DFT results

Q: What does HSE06 give for B_C–S_C in C [#227] (charge 0, spin 1/2, about Cs symmetry, nucleus: S with 3 C at 1.70 to 1.76 Å and 1 B at 1.72 Å, part of the defect and with the most spin) (remark: the isotropic part lacks core polarization)?
A: The ³³S Fermi contact hyperfine coupling is 80.1 MHz and the dipolar part T of the ³³S hyperfine tensor (A∥ = A_iso + 2T) is 28.3 MHz.

Q: What does harmonic transition-state theory on optB88-vdW//rev-vdW-DF2 give for the reaction Si2H6* + Cl* → SiH3SiH2* + HCl* on Ru/Si-terminated CsCl-type RuSi(110) precovered with 7.2 Cl per nm² (simulation cell of 0.97 nm² in the surface plane) (remark: the same calculation in rev-vdW-DF2 missed its lab check on clean surfaces' barriers; an adsorbed state may be short-lived; the surface itself rearranges; an adsorbate has partly split; the barrier may be far too high, as the path may not begin at the reactant's lowest pose; the layer rearranges into a higher form than its reference, and a lower one may exist)?
A: The log10 of the reverse rate constant in s⁻¹ at 300 °C, per site at unit coverages is 6.1.